compound, space group, case, functional, strain energy per atom [meV/atom], mean in-plane normal stress in the tension-positive convention [GPa]
InGa3Al2N6, No. 21, -3% biaxial strain in the (001) plane, LDA, 17.46, -8.444
Ga5AlAs4Sb2, No. 156, "+2.4% biaxial strain in the (0001) plane, other dimensions held", PBEsol, 12.38, 3.308